Computed values

At the r2SCAN meta-GGA level, Ca2ZnAs2 (space group Cmc21) shows a strongest Raman line of 157 cm-1, a strongest Raman line percent of area of 27, a strongest Raman line efficiency of 900 ×10⁻⁹ per cm per sr, a total Raman efficiency of 3400 ×10⁻⁹ per cm per sr and a mean electronic permittivity of 9.19.

According to r2SCAN+rVV10 and r2SCAN, tetragonal In₂SiTe (space group No. 122) has a strongest Raman line of 130 cm-1, a strongest Raman line percent of area of 33, a strongest Raman line efficiency of 3400 ×10⁻⁹ per cm per sr, a total Raman efficiency of 10000 ×10⁻⁹ per cm per sr and a mean electronic permittivity of 11.84.